amorphous In-Ga-Zn oxide (In:Ga:Zn = 2:1:2), In atom (bonded to 5 O; 3.50 Å from the defect) at an O vacancy holding two H (charge +2; as one H on metal and a hydroxyl; the missing O was bonded to 2 In, 1 Ga and 1 Zn; nearest metals Zn at 1.9 Å, In at 2.2 Å, Ga at 2.4 Å, In at 2.6 Å and Zn at 3.2 Å) by HSE06 on r2SCAN geometries (remark: such values missed their lab check, which had only other elements; a learned potential made the glass) -> quadrupole coupling C_Q of ¹¹⁵In 326 MHz
solution-phase reaction H₃PO₄ + Zr(OH)₃(OZrF₃) → ZrF₃(OP(O)(OH)₂) + Zr(OH)₄ (solvent: water), 1 M undissociated species in pure water, implicit solvent only by PBE0-D3(BJ)/SMD//B3LYP-D4 (remark: checked against only a few measurements) -> Gibbs energy of reaction at 25 °C 3.2 kJ/mol
the reaction tmeda* + O* → CH3N(CH3)CH2CHN(CH3)CH3* + OH* on Co(0001), tmeda: tetramethylethylenediamine by optB88-vdW//rev-vdW-DF2 (remark: the same calculation in rev-vdW-DF2 missed its lab check; a lower path, on which other bonds change too, may exist) -> activation barrier from the separately adsorbed reactants 1.46 eV
the gas-phase dissociation GaMe2(CH2Ph) → GaMe(CH2Ph) + CH3 by r2SCAN-D4//ωB97X-D3(BJ) (remark: not checked against measurements) -> bond dissociation energy at 0 K 2.92 eV
reaction of H₃O⁺(aq) with the GaN model cluster Ga(OH)₂(H₂O)-NHGa(OH)₂(H₂O) that hydrolyzes the Ga–N bond, 3 extra explicit H2O, [etchant] = 1 M, hydrolysis pathway by r2SCAN-D4/SMD//B3LYP-D4 (remark: this method missed its lab check; the change with temperature is unreliable; the metal has fewer neighbors than in many solids, so may react far more easily than its film; the metal may hold too few waters; ωB97M-V's barriers on metals are below measured ones; forms with a further bridge, which can be much lower, were left out) -> log10 of the Eyring rate per bond in s⁻¹ (80 °C, 1 mol/L of etchant) 3.3, log10 of the Eyring rate per bond in s⁻¹ (160 °C, 1 mol/L of etchant) 5.1
amorphous SiO2 with 4.1 OH per nm², reaction [C2H3O2]* + Mo(CO)6 → [C2H3O2]Mo(CO)5* + CO at a full inhibitor layer of acetic acid (bound by AcOH + OH* → C2H3O2* + H2O; 3.4 per nm²), less one molecule per cell,, 1.45 nm² cell, gas at 10 Pa by transition-state theory on optB88-vdW//r2SCAN+rVV10 (remark: not checked against measurements; one patch of a glass that a learned potential made; the slab has a lower form; with estimated vibrations) -> log10 of the rate constant of the reaction from the adsorbed state in s⁻¹ (250 °C) -0.3
O vacancy close to the Ge(001)/GeO₂ interface, 0.6 Å into the amorphous GeO2 from interface 1, total charge 0, reaction: Ge-Ge + H2O → Ge-OH + H-Ge by RPBE + transition-state theory with a kT/h prefactor (remark: one path at one site in one model; an end point may not be fully relaxed; may include a change elsewhere in the stack; the path dips below its start; not checked against measurements) -> log10 of the zero-point-corrected forward rate per second (at 125 °C) 7.7, log10 of the zero-point-corrected forward rate per second (at 400 °C) 10.0
gas-phase reaction Te(NMe2)2 + NH3 → Te(NH2)(NMe2) + HNMe2 by transition-state theory on ωB97M-V//PBE0-D3(BJ) (remark: not checked against measurements; the barrier from the reactants' complex may be much higher) -> log10 of the rate per molecule in s⁻¹ under 100 Pa of the co-reactant (200 °C) -6.8, log10 of the rate per molecule in s⁻¹ under 100 Pa of the co-reactant (300 °C) -5.1, log10 of the rate per molecule in s⁻¹ under 100 Pa of the co-reactant (400 °C) -4.0